Within r²SCAN+U, CaMn(SeO4)2 (I-4m2) (T = 300 K) is found to have a median free path (heat carriers) of 3.8 nm, a median speed (heat carriers) of 2.3 km/s and a median lifetime (heat carriers) of 1.4 ps.

BaSr2GaO4F (I4/mcm) (T = 600 K) was studied in r2SCAN, where its median free path (heat carriers) equals 7.1 nm, its median speed (heat carriers) equals 2.7 km/s and its median lifetime (heat carriers) equals 2.6 ps.

MgInSb (Pnma) (at 300 K) was studied in r²SCAN+rVV10, where its median free path (heat carriers) equals 10 nm, its median speed (heat carriers) equals 1.4 km/s and its median lifetime (heat carriers) equals 7.9 ps.

wurtzstannite Cu2HgGeS4 (T = 300 K) was studied in r2SCAN, where its median free path (heat carriers) equals 100 nm, its median speed (heat carriers) equals 1.9 km/s and its median lifetime (heat carriers) equals 48 ps.

Within r²SCAN+U, TbCoO3 (Pnma) (T = 600 K) is found to have a median free path (heat carriers) of 32 nm, a median speed (heat carriers) of 3.2 km/s and a median lifetime (heat carriers) of 8.1 ps.

Within r2SCAN, CdZnGe2P4 (I-4) (T = 300 K) is found to have a median free path (heat carriers) of 390 nm, a median speed (heat carriers) of 2.8 km/s and a median lifetime (heat carriers) of 130 ps.

Within r2SCAN, A-site-ordered spinel CuGaCr4S8 (T = 600 K) is found to have a median free path (heat carriers) of 88 nm, a median speed (heat carriers) of 3.2 km/s and a median lifetime (heat carriers) of 26 ps.

Within r2SCAN, Cu2CoSnS4 (I-42m) (T = 600 K) is found to have a median free path (heat carriers) of 68 nm, a median speed (heat carriers) of 2.4 km/s and a median lifetime (heat carriers) of 26 ps.

Sb2OSe2 (C2/m) (T = 300 K) was studied in r²SCAN+rVV10, where its median free path (heat carriers) equals 15 nm, its median speed (heat carriers) equals 1.9 km/s and its median lifetime (heat carriers) equals 8.8 ps.

Within r2SCAN, Ba2AgTaO6 (Fm-3m) (T = 600 K) is found to have a median free path (heat carriers) of 7.4 nm, a median speed (heat carriers) of 2.6 km/s and a median lifetime (heat carriers) of 3.2 ps.

BaCa2Ti2H14 (I4/mmm) (at 600 K) was studied in r2SCAN, where its median free path (heat carriers) equals 24 nm, its median speed (heat carriers) equals 2.9 km/s and its median lifetime (heat carriers) equals 8.5 ps.

Within r²SCAN+rVV10, Ca3Cu2O4Br2 (I4/mmm) (T = 300 K) is found to have a median free path (heat carriers) of 6.8 nm, a median speed (heat carriers) of 2.7 km/s and a median lifetime (heat carriers) of 3.1 ps.

Ga2AlCrO6 (R3) (T = 600 K) was studied in r²SCAN+U, where its median free path (heat carriers) equals 31 nm, its median speed (heat carriers) equals 4.5 km/s and its median lifetime (heat carriers) equals 5.8 ps.

Sr2InAlO5 (Cmc21) (T = 600 K) was studied in r2SCAN, where its median free path (heat carriers) equals 6.9 nm, its median speed (heat carriers) equals 2.8 km/s and its median lifetime (heat carriers) equals 2.8 ps.

Within r2SCAN, wurtzite-derived Mg2PN3 (T = 300 K) is found to have a median free path (heat carriers) of 110 nm, a median speed (heat carriers) of 5.4 km/s and a median lifetime (heat carriers) of 18 ps.

Within r²SCAN+U, NiVO4 (C2/m) (T = 300 K) is found to have a median free path (heat carriers) of 48 nm, a median speed (heat carriers) of 3.6 km/s and a median lifetime (heat carriers) of 12 ps.

SrMg2Sb2 (P-3m1) (T = 300 K) was studied in r²SCAN+rVV10, where its median free path (heat carriers) equals 46 nm, its median speed (heat carriers) equals 2.0 km/s and its median lifetime (heat carriers) equals 22 ps.

hexagonal ZrO (T = 300 K) was studied in r2SCAN, where its median free path (heat carriers) equals 79 nm, its median speed (heat carriers) equals 3.8 km/s and its median lifetime (heat carriers) equals 20 ps.

Within r2SCAN, chalcopyrite CdSiAs2 (I-42d) (at 300 K) is found to have a median free path (heat carriers) of 250 nm, a median speed (heat carriers) of 2.3 km/s and a median lifetime (heat carriers) of 89 ps.

Al4GeO8 (C2/m) (T = 300 K) was studied in r2SCAN, where its median free path (heat carriers) equals 51 nm, its median speed (heat carriers) equals 4.7 km/s and its median lifetime (heat carriers) equals 10 ps.

Within r2SCAN, La2OS2 (Cmc21) (T = 300 K) is found to have a median free path (heat carriers) of 23 nm, a median speed (heat carriers) of 2.4 km/s and a median lifetime (heat carriers) of 8.3 ps.

CuAl5Se8 (F-43m) (T = 600 K) was studied in r2SCAN, where its median free path (heat carriers) equals 35 nm, its median speed (heat carriers) equals 2.9 km/s and its median lifetime (heat carriers) equals 11 ps.

KScO2 (R-3m) (at 600 K) was studied in r2SCAN, where its median free path (heat carriers) equals 6.4 nm, its median speed (heat carriers) equals 4.0 km/s and its median lifetime (heat carriers) equals 1.8 ps.

Mg3InGaO6 (R3m) (T = 300 K) was studied in r2SCAN, where its median free path (heat carriers) equals 49 nm, its median speed (heat carriers) equals 3.4 km/s and its median lifetime (heat carriers) equals 15 ps.

NiScGaO4 (Imma) (T = 300 K) was studied in r²SCAN+U, where its median free path (heat carriers) equals 190 nm, its median speed (heat carriers) equals 3.9 km/s and its median lifetime (heat carriers) equals 42 ps.

AgCrSnSe2S2 (Imm2) (T = 300 K) was studied in r2SCAN, where its median free path (heat carriers) equals 58 nm, its median speed (heat carriers) equals 2.0 km/s and its median lifetime (heat carriers) equals 24 ps.

Rb3P6N11 (P4132) (T = 600 K) was studied in r2SCAN, where its median free path (heat carriers) equals 2.9 nm, its median speed (heat carriers) equals 2.2 km/s and its median lifetime (heat carriers) equals 3.3 ps.

K4Y3SbSe8 (R-3m) (T = 300 K) was studied in r²SCAN+rVV10, where its median free path (heat carriers) equals 14 nm, its median speed (heat carriers) equals 1.8 km/s and its median lifetime (heat carriers) equals 7.6 ps.

Sr3RuO6 (R-3) (T = 300 K) was studied in r2SCAN, where its median free path (heat carriers) equals 58 nm, its median speed (heat carriers) equals 2.7 km/s and its median lifetime (heat carriers) equals 20 ps.

Within r2SCAN, BaSi6N8 (Imm2) (at 300 K) is found to have a median free path (heat carriers) of 38 nm, a median speed (heat carriers) of 4.2 km/s and a median lifetime (heat carriers) of 9.0 ps.

Within r²SCAN+rVV10, InSiSe3 (P-31m) (T = 300 K) is found to have a median free path (heat carriers) of 53 nm, a median speed (heat carriers) of 2.4 km/s and a median lifetime (heat carriers) of 20 ps.

Within r²SCAN+rVV10, LaY2ScSe6 (R3) (T = 300 K) is found to have a median free path (heat carriers) of 46 nm, a median speed (heat carriers) of 1.9 km/s and a median lifetime (heat carriers) of 19 ps.